DFT results

Compound & Space group & Functional & Result \\
\hline
monoclinic Nb2WCN2 & Pm & SevenNet-l3i5 (machine-learned potential) & minimum optical phonon frequency ω_min at the Γ point (imaginary modes negative) 69.00 cm^-1 \\
tetragonal EuHg2Cd2 & P42/mnm & PBE+U & magnetization M 1.5 μB/atom \\
WO2 & P63/mmc & PET-MAD-S 1.6+D3(BJ) (machine-learned potential) & elastic constant C44 12.69 GPa; ν (Hill average) 0.228 \\
trigonal Bi2ScLuO6 & P3m1 & vdW-DF2 & V/N 15 Å3/atom \\